Computed values

With DFT-r2SCAN, we obtain for BiAsSeTe2 (R-3m) (remark: doubtful: it includes the strain energy of another functional's geometry) a ΔHf of -0.16 eV/atom.

With DFT-HSE06, we obtain for Cs₂Au₂HfSe₃S (P1, No. 1) a calculated min. direct gap of 2.291 eV.

With SG4, we obtain for Rb₂SeBr₄ (I4/mmm, No. 139) ((110) plane strained biaxially by +1%) a mean atomic volume of 39.2 A^3/atom.

With DFT-HSE06, we obtain for MgCd₃Zn₂Se₆ (magnesium cadmium zinc selenide) (P3m1, No. 156) ((112̄0) plane strained biaxially by +1.6%) a mean atomic volume of 27.0 A^3/atom.

Calculations on half-Heusler ScPdBi with r2SCAN0 yield a calculated band-gap energy of 0.99 eV.

Calculations on 4H-ZnS (P63mc) with DFT-HSE06 yield a calculated band-gap energy of 3.29 eV. Experiment gives it a band gap of 3.85 eV (4H).

Calculations on intermetallic Ir₃Zn (Pmmm, No. 47) with DFT-r2SCAN yield a D_calc of 19.00 g/cm3, an average nearest-neighbour interatomic distance of 2.700 Å, a unit-cell parameter a of 2.736 Å, a lattice parameter b of 3.789 Å, a unit-cell parameter c of 5.412 Å and a mean Ir-site bond distance (CN = 12) of 2.707 Å.

With DFT-r2SCAN, we obtain for CaMgAsBr (P4/nmm, No. 129) an average electronic part of the relative permittivity of 6.837, a static refractive index n(0) averaged over directions of 2.615 and an optical anisotropy Δn (ne − no) of -0.299.

Calculations on LaY4Cd (P4/mmm) with DFT-r2SCAN (remark: doubtful) yield an electron-phonon resistivity at 300 K of 140.9 μΩ·cm.

With DFT-r2SCAN, we obtain for NbNi2Al3 (P4/mmm) a mean atomic volume of 13.3 A^3/atom.

With WC, we obtain for rock-salt CdSe (+2% equibiaxial strain in (001), other strain components zero) a N(E) within ~0.2 eV of EF of 0.339 states/eV per atom and a mean Fermi speed of 3.939 10⁵ m/s.

With MACE-MPA-0 (machine-learned potential), we obtain for ScGaAl2N4 (P-42m) (remark: without LO-TO splitting) an ω_max(Γ) of 692 cm⁻¹.